Computed values

monoclinic NaLi2Co3O6 in #12 / DFT-PBEsol / average bond length from Li to its 6 closest atoms 2.157 Å / average bond length from Na to its 6 closest atoms 2.199 Å